[PBE+D3(BJ)] TiIn2Bi2As (P-6m2) (remark: not the ground state): density of states N(E) averaged over approximately EF ± 0.2 eV = 0.589 states/eV per atom, spin polarisation of the electronic states near the Fermi level = 80.94 %, largest single-site spin moment (m_max) = 1.046 μ_B
[r2SCAN meta-GGA] rhombohedral Ti3Hf2C2N3 (R3m), ε_biax = -1.2% in the (0001) plane: density of states N(E) averaged over approximately EF ± 0.2 eV = 0.257 states/eV per atom, strain-induced change in total energy = 5.758 meV atom⁻¹, average in-plane stress (tensile positive) = -7.230 GPa
[PW91] trigonal CuAlO2 (P3m1), cell parameters taken from CuGaO2: density of states N(E) averaged over approximately EF ± 0.2 eV = 0.355 states/eV per atom, Fermi velocity averaged over the Fermi surface = 1.314 10⁵ m/s
[DFT (PBEsol)] tetragonal CaNdV2O5 (P4/mmm) (remark: doubtful: the cells may be in different spin or electronic states, so their differences needn't come from the stated change): density of states N(E) averaged over approximately EF ± 0.2 eV = 1.075 states/eV per atom, spin polarisation of the electronic states near the Fermi level = 56.02 %
[r2SCAN meta-GGA] tetragonal MnCoPd3Cu3 (P-4m2): density of states N(E) averaged over approximately EF ± 0.2 eV = 1.035 states/eV per atom, spin polarisation of the electronic states near the Fermi level = -71.46 %, largest single-site spin moment (m_max) = 4.116 μ_B
[DFT (PBEsol)] rhombohedral SrTiNi2Bi2 (R3m), ε_biax = -1.6% in the (0001) plane: density of states N(E) averaged over approximately EF ± 0.2 eV = 0.355 states/eV per atom, strain-induced change in total energy = 5.364 meV atom⁻¹, average in-plane stress (tensile positive) = -2.292 GPa
[r2SCAN+D3(BJ)] Sn6PAs3 (R-3m) (remark: doubtful: the k-mesh, or the interpolation on it, may be too coarse): density of states N(E) averaged over approximately EF ± 0.2 eV = 0.266 states/eV per atom
[r2SCAN meta-GGA] tetragonal Si2Sb2O (I4/mmm): density of states N(E) averaged over approximately EF ± 0.2 eV = 0.330 states/eV per atom
[DFT (PBE)] BiSb (Fm-3m) (remark: doubtful): density of states N(E) averaged over approximately EF ± 0.2 eV = 0.187 states/eV per atom, Fermi velocity averaged over the Fermi surface = 7.002 10⁵ m/s
[PBE+D3] rhombohedral InGa4As2Sb3 (R3m), ε_biax = +3% in the (0001) plane (remark: doubtful): density of states N(E) averaged over approximately EF ± 0.2 eV = 0.040 states/eV per atom
[DFT (PBE)] SnSi3C2Ge2 (Pm): density of states N(E) averaged over approximately EF ± 0.2 eV = 0.052 states/eV per atom
[DFT (PBEsol)] C15 Laves phase BaPt2: density of states N(E) averaged over approximately EF ± 0.2 eV = 0.545 states/eV per atom, polycrystalline shear modulus in the Voigt-Reuss-Hill approximation = 49.39 GPa, Hill-averaged Young's modulus = 130.9 GPa, stiffness matrix element C11 = 181.0 GPa, stiffness matrix element C12 = 96.93 GPa, stiffness matrix element C44 = 55.01 GPa